Computed values

compound	symmetry	system	method	result
tetragonal titanium aluminum nitride TiAlN2	I41/amd, #141	one H atom captured by the Al monovacancy, H next to 1 N, one Ti atom moved from its own site to a site of Al	r2SCAN	closest H-N contact 1.03 Å; distance from H to the nearest ideal Ti lattice site (vacant) 1.00 Å
cubic titanium nitride TiN	Fm-3m, #225	one H atom captured by the Ti monovacancy, H next to 1 N	r2SCAN	closest H-N contact 1.03 Å; distance from H to the nearest ideal Ti lattice site (vacant) 1.05 Å
MoN	Pnma	H migration by the interstitial mechanism, at the highest saddle for diffusion along [010], H next to 1 N, host N displaced off the lattice sites	r2SCAN	closest H-N contact 1.04 Å; distance from H to the nearest ideal N lattice site (vacant) 0.73 Å; H jump distance 1.69 Å
hexagonal vanadium nitride VN	P-6m2, #187	H_i migration, at the highest saddle for diffusion in three dimensions, H next to 1 N, host N displaced off the lattice sites	r2SCAN	closest H-N contact 1.03 Å; distance from H to the nearest ideal N lattice site (vacant) 0.82 Å; H jump distance 2.73 Å